Simulation summary

crystal & symmetry & method & result \\
\hline
GdMoB4 & Pbam & r²SCAN & elastic constant (C44) 211 GPa; elastic constant (C55) 208 GPa; elastic constant (C66) 209 GPa \\
Ti3Ag2In3 & Immm & r²SCAN & elastic constant (C44) 71.2 GPa; elastic constant (C55) 69.7 GPa; elastic constant (C66) 57.7 GPa \\
MnCo5Al6 & Cmmm & r²SCAN & elastic constant (C11) 327 GPa; elastic constant (C12) 37.3 GPa; elastic constant (C13) 131 GPa; elastic constant (C22) 330 GPa; elastic constant (C23) 126 GPa; elastic constant (C33) 218 GPa \\
C10H22Br2N4O2 & P-1 & r2SCAN+rVV10 & elastic constant (C24) -1.8 GPa; elastic constant (C25) 5.8 GPa; elastic constant (C26) -0.2 GPa; elastic constant (C34) 2.3 GPa; elastic constant (C35) -0.9 GPa; elastic constant (C36) 3.0 GPa \\
Zr3Sn2S8 & C2/m & r2SCAN+rVV10 & elastic constant (C46) 3.1 GPa \\
PrAl2Si2 & P-3m1 & r²SCAN & elastic constant (C11) 134 GPa; elastic constant (C12) 42.5 GPa; elastic constant (C13) 56.9 GPa; elastic constant (C33) 137 GPa; elastic constant (C44) 53.5 GPa; elastic constant (C14) 18.2 GPa \\
C20H16N2O2 & P-1 & r2SCAN+rVV10 & elastic constant (C11) 28.1 GPa; elastic constant (C12) 11.6 GPa; elastic constant (C13) 18.5 GPa; elastic constant (C22) 22.6 GPa; elastic constant (C23) 12.4 GPa; elastic constant (C33) 27.9 GPa \\
Mg2Ag3Sn2 & Immm & r²SCAN & elastic constant (C11) 94.4 GPa; elastic constant (C12) 36.0 GPa; elastic constant (C13) 56.0 GPa; elastic constant (C22) 103 GPa; elastic constant (C23) 61.3 GPa; elastic constant (C33) 78.0 GPa \\
ordered BaTe0.5Se0.5 & Pmmn & r2SCAN+rVV10 & elastic constant (C44) 13.5 GPa; elastic constant (C55) 37.6 GPa; elastic constant (C66) 13.6 GPa \\
C10H7Cl2NO & P-1 & r2SCAN+rVV10 & elastic constant (C44) 5.6 GPa; elastic constant (C55) 6.5 GPa; elastic constant (C66) 4.8 GPa; elastic constant (C14) 1.0 GPa; elastic constant (C15) 1.7 GPa; elastic constant (C16) 1.1 GPa \\
RhAu2Zn6 & C2/m & r²SCAN & elastic constant (C46) 6.5 GPa \\
AgAsSeS & Pm & r²SCAN & elastic constant (C11) 48.2 GPa; elastic constant (C12) 33.1 GPa; elastic constant (C13) 32.6 GPa; elastic constant (C22) 82.6 GPa; elastic constant (C23) 34.6 GPa; elastic constant (C33) 61.5 GPa \\